DFT results

compound & symmetry & system & theory & remark & number density of defects degrading the 300 K lattice thermal conductivity by 10% [cm^-3] & number density of defects degrading the 300 K lattice thermal conductivity by 50% [cm^-3] \\
\hline
3C-SiC & F4̄3m & Fe_Si center, defect charge +1, spin moment 1 μB, phonon-electron scattering not included & r2SCAN + T-matrix and Boltzmann transport & this method missed its lab check on dopants that give free carriers; the defect's scattering is probably a little low; leaves out scattering by the defect's spin or reorientation; may not be converged in the phonon mesh & 5.9e+18 & 1.3e+20 \\
ZB InAs & - & Cuᵢ center, q = +1, no scattering by free electrons or holes & r2SCAN + T-matrix and Boltzmann transport & this method missed its lab check on dopants that give free carriers; the defect's scattering is probably a little low; the host's gap nearly or wholly closes in this functional & 1.2e+19 & 2.5e+20 \\